Computed values

compound  system  functional  remark  result
layered hexagonal (held flat) Al0.67Sc0.33N with La on 8.33% of the cation sites  clamped to the wurtzite phase's (0001) plane at +3% biaxial strain, one quasi-random Al28Sc16La4N48 cell  DFT (LDA)  not checked against measurements  cell parameter a 3.407 Å; c lattice parameter 4.460 Å
amorphous In-Zn oxide (In:Zn = 1:1)  Zn atom (neighbours O at 1.90, 2.01, 2.02 and 2.05 Å; nearest metal In at 2.97 Å; 4.91 Å from the defect) at an O vacancy (charge +1; the missing O was bonded to 1 In and 3 Zn; nearest metals In at 1.7 Å, Zn at 2.2 Å, Zn at 2.4 Å, Zn at 2.9 Å and Zn at 3.3 Å)  HSE06 on r²SCAN geometries  a learned potential made the glass; it may ionize in a larger cell; this form is never the stable one in HSE06  integrated s spin density within the atom's PAW sphere 0.002 electrons; p-orbital spin population in the atom's PAW sphere 0.002 electrons; n_d↑ − n_d↓ in the atom's PAW sphere 0.001 electrons
rutile stannic oxide  Pb on the Sn site (Pb_Sn)  r²SCAN with HSE06 band edges  -  sole stable charge state 0.00 e
the gas-phase ion-pair formation e⁻ + LaO(OH) → LaO⁺ + OH⁻ + e⁻  -  CCSD(T)//ωB97X-D3(BJ)  not checked against measurements  thermodynamic energy threshold E_thr at 0 K 8.11 eV
In–O bond cleavage in In(OH)2(H2O)-OIn(OH)2(H2O) (a cluster model of In2O3) by H3PO4 in aqueous solution  extra explicit waters: 3, etchant: 1 M, path: new group binds to the metal first  ωB97M-V/SMD//B3LYP-D4  this method missed its lab check; includes the metal's uptake of water; the metal may hold too few waters; forms with a further bridge, which can be much lower, were left out  Gibbs free energy of the reactant complex relative to the separated reactants at 25 °C -79.6 kJ/mol; ΔG_TS1 relative to the sum of the isolated reactants (In–O bond making, T = 25 °C) -60.5 kJ/mol; free energy of intermediate 1 (bond not yet cleaved, new ligand other than water bound to the metal) at 25 °C with respect to the separated reactants -74.2 kJ/mol; G(INT2) − G(separated reactants) at 25 °C (bond intact, new non-aqua ligand on the metal) -96.2 kJ/mol; free energy of the In–O bond-forming transition state TS3 relative to the isolated reactants at 25 °C -84.7 kJ/mol; relative Gibbs energy of IM3 (bond unbroken, new non-aqua ligand on the metal center, separated reactants = 0, 25 °C) -102.6 kJ/mol
crystalline Si3Ge (P-4m2) with 7.5×10²⁰ cm⁻³ of In impurities at 6.25% Ge-site occupancy  ordered-alloy model without spin-orbit coupling, periodic arrangement of neutral dopant atoms, undoped bulk r2SCAN cell dimensions  LAK on r²SCAN geometries  the same calculation in HSE06 missed its lab check  calculated ΔE_g on doping (host-like band edges) -0.111 eV
dangling bond on an O atom bonded to one Si, near the interface between SiO2 and Si(111), model 2  in the amorphous SiO2, 0.7 Å away from interface 2  hybrid DFT (HSE06)  one site in one model; shallow levels aren't counted  thermodynamically stable charge state with the Fermi level at the Si valence band maximum 0.00 e; stable charge state at the Si CBM -1 e
gas-phase formation of SiH2ICH3 and Al(CH3)2I from SiH2I2 and Al(CH3)3 via ligand exchange  -  ωB97M-V//ωB97X-D3(BJ)  not checked against measurements  298 K activation enthalpy for the singlet channel measured from the separated-reactant asymptote 68.2 kJ/mol
first transition state in the aqueous oxidation of the Si-Si bond of Si(SiH3)2(OH)-SiH3 (a cluster model of silicon) by HO2⁻  6 further explicit waters, etchant at 1 mol/L, multistep oxidation; at this point: Si-O forms  B3LYP-D4/C-PCM  -  Si–Si(leaving group) distance 2.350 Å; magnitude of the unstable-mode frequency 99 cm^-1; internuclear distance of the nascent Si–O bond 2.285 Å; ∠(incoming group···central atom–leaving group) 82 deg
the reaction CH2CHC(O)CHCCHC* + O* → CHCHC(O)CHCCHC* + OH* on Ru(0001)  -  optB88-vdW//rev-vdW-DF2  not checked against measurements  reaction energy at infinite separation of the adsorbed species 0.54 eV
gas-phase oxidative addition Rh(acac)(cod) + HI → RhH(acac)(cod)I  acac: acetylacetonate, cod: 1,5-cyclooctadiene  PBE0-D3(BJ)//ωB97X-D3(BJ)  the same calculation in ωB97M-V missed its lab check on activation energies  298 K activation enthalpy for the singlet channel measured from the separated-reactant asymptote -2.7 kJ/mol
rutile TiO2  (110) film strained 50% of the way to the lattice of WO2, space group Imma  DFT-PBEsol  not checked against measurements  lowest zone-centre optical mode frequency (24-atom cell, LO–TO splitting neglected) 59 cm^-1; highest long-wavelength optical phonon frequency (24-atom cell, no longitudinal-transverse splitting) 794 cm^-1